Computed values

A (0001) slab of Zn<sub>4</sub>AgAu<sub>2</sub> (space group R-3m) (13.8 Å slab) was studied in r2SCAN+SOC, where its specific surface energy equals 0.93 J m-2.
Within MACE-MPA-0 (machine-learned potential), a (110) slab of Al<sub>2</sub>CuPt<sub>3</sub> (space group P4/mmm) (6.0 Å slab) is found to have a specific surface energy of 1.34 J m-2.